Calculations on In6As5N (P31m) with LDA (remark: doubtful: it includes the strain energy of another functional's geometry) yield a ΔH$_{mix}$ relative to InN (P63mc) and InAs (P63mc) of 47.68 meV per atom.